We ran r²SCAN+SOC on ordered Hf0.5Zr0.5V5 (#12) ((001) biaxial strain, ε = -0.8%) and found that its density of states within about 0.4 eV of the Fermi level is 1.564 states/eV per atom. When ordered Y2Hf0.5Zr0.5N3 (#12) ((001)-plane biaxial strain: -3.6%, cell clamped out of plane) is calculated with LDA, the density of states within about 0.4 eV of the Fermi level is 0.181 states/eV per atom. We ran r2SCAN on Bi2IrLiO6 (#146) and found that its density of states within about 0.4 eV of the Fermi level is 0.444 states/eV per atom. We ran PBEsol on Al10NbW (#149) and found that its density of states within about 0.4 eV of the Fermi level is 0.419 states/eV per atom, its shear modulus (Hill average) is 90.52 GPa, its Young's modulus (Hill average) is 217.9 GPa, its elastic constant C11 is 229.0 GPa, its elastic constant C12 is 63.86 GPa and its elastic constant C13 is 64.08 GPa. When CaLa2CSn (P4/mmm) is calculated with BEEF-vdW, the density of states within about 0.4 eV of the Fermi level is 0.351 states/eV per atom. When AlAg2Pd2 (#69) is calculated with HSE06, the density of states within about 0.4 eV of the Fermi level is 0.232 states/eV per atom. When Cu5Ge (P2/m) is calculated with TASK, the density of states within about 0.4 eV of the Fermi level is 0.282 states/eV per atom. When AgZnTi4Zr6 (#139) is calculated with r²SCAN+rVV10, the density of states within about 0.4 eV of the Fermi level is 1.090 states/eV per atom. We ran HSE06+D3(BJ) on Nb2PdS4Se2 (#12) and found that its density of states within about 0.4 eV of the Fermi level is 0.121 states/eV per atom. We ran HISS on ZrSe (#129) and found that its density of states within about 0.4 eV of the Fermi level is 0.458 states/eV per atom. We ran optB88-vdW on IrTi (#65) and found that its density of states within about 0.4 eV of the Fermi level is 0.824 states/eV per atom. We ran r²SCAN+rVV10 on Co6Ti2ZrSc3 (#65) (remark: doubtful) and found that its density of states within about 0.4 eV of the Fermi level is 0.404 states/eV per atom, its spin polarisation near the Fermi level is 53.11 % and its largest spin moment on one atom is 1.284 μB. We ran r2SCAN on Ca2Y6Ga3Si (I4mm) and found that its density of states within about 0.4 eV of the Fermi level is 0.776 states/eV per atom. We ran r²SCAN+D3(BJ) on 3R-NbS2 and found that its density of states within about 0.4 eV of the Fermi level is 0.702 states/eV per atom and its highest zone-centre vibration of the computed cell is 392.7 cm⁻¹. When Hf2V (P4/nmm) is calculated with optB88-vdW, the density of states within about 0.4 eV of the Fermi level is 1.258 states/eV per atom. When ordered Mg0.5Cd0.5Sc4Zr (#139) is calculated with r²SCAN+D3(BJ), the density of states within about 0.4 eV of the Fermi level is 1.299 states/eV per atom.